* Zn<sub>2</sub>TaN<sub>3</sub> in Cmc2<sub>1</sub>: the Bethe-Salpeter equation (on r²SCAN's bands, from G0W0's gap) theoretical energy of the lowest optically active exciton (with E<sub>g</sub> from G0W0) 3.66 eV
* AuSeO<sub>3</sub> in P-1: the Bethe-Salpeter equation (on r²SCAN's bands, from G0W0's gap) theoretical energy of the lowest optically active exciton (with E<sub>g</sub> from G0W0) 2.91 eV